Computed values

tetragonal MnRuSe<sub>2</sub> (P-4m2, tetragonal) by r2SCAN+rVV10 → phonon free energy F<sub>ph</sub>(200 K) 8 meV/atom
tetragonal Sr<sub>3</sub>Co<sub>2</sub>O<sub>4</sub>Cl<sub>2</sub> (I4/mmm, tetragonal) by r2SCAN+U → phonon free energy F<sub>ph</sub>(50 K) 43 meV/atom, phonon free energy F<sub>ph</sub>(100 K) 40 meV/atom, phonon free energy F<sub>ph</sub>(200 K) 26 meV/atom, phonon free energy F<sub>ph</sub>(298 K) 2 meV/atom, phonon free energy F<sub>ph</sub>(600 K) -112 meV/atom, phonon free energy F<sub>ph</sub>(1000 K) -321 meV/atom
rhombohedral SnP<sub>2</sub>Se<sub>6</sub> (R3, rhombohedral) by r2SCAN+rVV10 → phonon free energy F<sub>ph</sub>(200 K) 7 meV/atom
CdAl2SeS3 (P1) by r²SCAN → phonon free energy F<sub>ph</sub>(298 K) 0.0 meV/atom